DFT results

crystal; case; functional; remark; thermochemical threshold energy at 0 K [eV]
the gas-phase dissociative electron attachment e⁻ + AlCl3(C2H4) → AlCl2(C2H4) + Cl⁻; -; PBE0-D3(BJ)//ωB97X-D3(BJ); not checked against measurements; 0.72
the gas-phase dissociative electron attachment e⁻ + Ru(acac)(CO) → Ru(CO) + acac⁻; acac: acetylacetonato; ωB97M-V//ωB97X-D3(BJ); not checked against measurements; 1.10
gas-phase dissociative electron attachment e⁻ + Me2NNH2 → (CH3)2NNH + H⁻; parent molecule: 1,1-dimethylhydrazine; B2GP-PLYP-D3(BJ)//ωB97X-D3(BJ); not checked against measurements; 2.79
dissociative electron attachment to gas-phase NbFCl₄ yielding Cl⁻ and NbFCl₃; -; B2GP-PLYP-D3(BJ)//ωB97X-D3(BJ); not checked against measurements; -0.34
the gas-phase dissociative ionization e⁻ + (SiCl3)2O → SiCl3O + SiCl3⁺ + 2 e⁻; parent molecule: hexachlorodisiloxane; r2SCAN-D4//ωB97X-D3(BJ); not checked against measurements; 13.53
the gas-phase dissociative electron attachment e⁻ + CrO2I2 → CrOI2⁻ + O; -; ωB97M-V//ωB97X-D3(BJ); "not checked against measurements; unsure, as CCSD(T) disagrees; the double hybrid and the other functionals disagree"; 0.16
reaction Ca(O₂CH)(g) + e⁻ → Ca⁺(g) + O₂CH⁻(g) + e⁻; -; PBE0-D3(BJ)//ωB97X-D3(BJ); not checked against measurements; 7.35
gas-phase dissociative ionization e⁻ + SbMe2(NCO) → SbMe(NCO) + CH3⁺ + 2 e⁻; -; B2GP-PLYP-D3(BJ)//ωB97X-D3(BJ); not checked against measurements; 12.24
gas-phase dissociative ionization e⁻ + MeNHNH2 → NHMe⁺ (rearranged) + NH2 + 2 e⁻; parent molecule: methylhydrazine; B2GP-PLYP-D3(BJ)//ωB97X-D3(BJ); this method's mean absolute error is over its lab check's limit; 8.54
electron-induced heterolytic cleavage FeH₂(CO)₂ → FeH(CO)₂⁺ + H⁻ in the gas phase; -; PBE0-D3(BJ)//ωB97X-D3(BJ); "not checked against measurements; a ground state's spin is unsure; a structure keeps a stray imaginary mode"; 9.33
the gas-phase dissociative ionization e⁻ + NMe → N + CH3⁺ + 2 e⁻; -; CCSD(T)//ωB97X-D3(BJ); not checked against measurements; 12.81
gas-phase ion-pair formation e⁻ + SiMe2(NC4H8) → SiMe(NC4H8)⁺ + CH3⁻ + e⁻; ligand: pyrrolidino; PBE0-D3(BJ)//ωB97X-D3(BJ); not checked against measurements; 9.51
gas-phase dissociative ionization e⁻ + CoCp → Co⁺ + Cp + 2 e⁻; -; B2GP-PLYP-D3(BJ)//ωB97X-D3(BJ); not checked against measurements; 10.41
gas-phase ion-pair formation e⁻ + AlCl(NMe2)2 → AlCl(NMe2)⁺ + NMe2⁻ + e⁻; -; B2GP-PLYP-D3(BJ)//ωB97X-D3(BJ); not checked against measurements; 10.49
electron-induced dipolar dissociation of gaseous Ga(O₂CH)₃ into Ga(O₂CH)₂⁺ and O₂CH⁻; -; r2SCAN-D4//ωB97X-D3(BJ); not checked against measurements; 8.32
the gas-phase dissociative ionization e⁻ + TiMeF → TiMe + F⁺ + 2 e⁻; -; ωB97M-V//ωB97X-D3(BJ); not checked against measurements; 23.82
gas-phase dissociative ionization e⁻ + InMe(Me-amd) → In(Me-amd)⁺ + CH3 + 2 e⁻; Me-amd: N,N'-dimethylacetamidinato; PBE0-D3(BJ)//ωB97X-D3(BJ); not checked against measurements; 7.79
the gas-phase dissociative ionization e⁻ + AuCl(CO) → AuCl + CO⁺ + 2 e⁻; -; CCSD(T)//ωB97X-D3(BJ); not checked against measurements; 16.27
dissociative ionization of gaseous SF₅ into SF₄ + F⁺ + 2 e⁻ by electron impact; -; B2GP-PLYP-D3(BJ)//ωB97X-D3(BJ); not checked against measurements; 18.98
the gas-phase dissociative ionization e⁻ + guan → (CH3)2NC(N)NCH(CH3)2⁺ (rearranged) + iPr + 2 e⁻; parent molecule: the neutral radical of the N,N'-diisopropyl-2-dimethylamidoguanidinato ligand; PBE0-D3(BJ)//ωB97X-D3(BJ); not checked against measurements; 7.86
gas-phase ion-pair formation e⁻ + SiCl(NMe2)3 → SiCl(NMe2)2⁺ + NMe2⁻ + e⁻; -; ωB97M-V//ωB97X-D3(BJ); not checked against measurements; 9.50
gas-phase dissociative ionization e⁻ + AlMe2(GeH3) → AlMe2⁺ + GeH3 + 2 e⁻; -; ωB97M-V//ωB97X-D3(BJ); not checked against measurements; 9.02
O atom elimination from VO₂F upon gas-phase electron capture to leave the VOF⁻ anion; -; CCSD(T)//ωB97X-D3(BJ); "not checked against measurements; some of this molecule's thresholds have a large triples correction"; 4.32
the gas-phase dissociative ionization e⁻ + RuOCl3 → RuOCl2 + Cl⁺ + 2 e⁻; -; r2SCAN-D4//ωB97X-D3(BJ); "not checked against measurements; a ground state's spin is unsure"; 15.72